Ni2Cu2Zn (space group C2/m); r²SCAN; product of resistivity and electron mean free path along the least favourable axis 8.23 ×10⁻¹⁶ Ω m²
Ti6MnGa2 (space group #189); r²SCAN; product of resistivity and electron mean free path along the least favourable axis 35.6 ×10⁻¹⁶ Ω m²